Simulation summary

At the r²SCAN+rVV10 level, 76.5SiO2·23.5Y2O3 glass (remark: a learned potential made the glass) shows a dens. of 3.533 g cm⁻³, a modulus of elasticity in tension of 82.540 GPa, an average coordination number of the cations of 4.955, a bond length averaged over all bonds of 1.970 Å and an energy of formation of -3.308 eV per atom.

At the r²SCAN+rVV10 level, Y0.7La0.3O0.814N0.458 glass (remark: a learned potential made the glass) shows a dens. of 5.387 g cm⁻³, a modulus of elasticity in tension of 93.461 GPa, an average coordination number of the cations of 5.491, a bond length averaged over all bonds of 2.355 Å and an energy of formation of -2.873 eV per atom.

At the r²SCAN+rVV10 level, As11Te28Se61 glass (remark: a learned potential made the glass) shows a mass density ρ_m of 4.86 g cm⁻³.

According to r²SCAN, amorphous Ca52W27Ni11Hf10 (remark: a learned potential made the glass) has a dens. of 5.359 g cm⁻³, an average atomic coordination of 11.967, a bond length averaged over all bonds of 3.368 Å and an energy of formation of 0.267 eV per atom.

At the a learned potential level, Si0.69Al0.25Sc0.06O0.981N0.576 glass shows a dens. of 2.775 g cm⁻³, an atomic density of 81.268 atoms/nm³ and an average coordination number of the cations of 4.148.

At the r²SCAN+rVV10 level, amorphous Al25Zn9Te66 oxide (remark: a learned potential made the glass) shows a dens. of 5.023 g cm⁻³, a modulus of elasticity in tension of 51.597 GPa, an average coordination number of the cations of 4.037, a bond length averaged over all bonds of 1.900 Å and an energy of formation of -1.597 eV per atom.

According to r²SCAN, amorphous Co84Nb16 (remark: a learned potential made the glass; some cells are partly ordered) has a mass density ρ_m of 8.90 g cm⁻³.

According to r²SCAN+rVV10, 60HfO2·25Al2O3·15ZrO2 glass (remark: a learned potential made the glass) has a dens. of 7.001 g cm⁻³, a modulus of elasticity in tension of 160.476 GPa, an average coordination number of the cations of 5.825, a bond length averaged over all bonds of 2.020 Å and an energy of formation of -3.538 eV per atom.

According to a learned potential, amorphous Ge15Se63.8S21.2 has a dens. of 3.598 g cm⁻³, an atomic density of 31.837 atoms/nm³ and an average coordination number Z of 2.303.

At the r²SCAN level, non-crystalline Fe68Ni12B12C8 (remark: a learned potential made the glass) shows a mass density ρ_m of 7.49 g cm⁻³.

At the r²SCAN+rVV10 level, As39Te9Se52 glass (remark: a learned potential made the glass) shows a mass density ρ_m of 4.65 g cm⁻³.

According to r²SCAN, non-crystalline Co81Zr19 (remark: a learned potential made the glass) has a mass density ρ_m of 8.32 g cm⁻³.

According to r²SCAN+rVV10, a-Al$_{20.9}$Si$_{16.4}$O$_{59.5}$N$_{3.1}$ (remark: a learned potential made the glass) has a mass density ρ_m of 2.76 g cm⁻³.

At the r²SCAN+rVV10 level, 43.8SnO2·37.9ZnO·18.3Al2O3 glass (remark: a learned potential made the glass) shows a dens. of 5.382 g cm⁻³, a modulus of elasticity in tension of 128.569 GPa, an average coordination number of the cations of 5.081, a bond length averaged over all bonds of 1.978 Å and an energy of formation of -2.151 eV per atom.

At the r²SCAN level, amorphous Ti55N25Si20 (remark: a learned potential made the glass) shows a mass density ρ_m of 4.48 g cm⁻³.

At the r²SCAN+rVV10 level, Ag23Sb23Te27Se27 glass (remark: a learned potential made the glass) shows a dens. of 6.279 g cm⁻³, a modulus of elasticity in tension of 26.953 GPa, an average atomic coordination of 3.787, a bond length averaged over all bonds of 2.790 Å and an energy of formation of -0.073 eV per atom.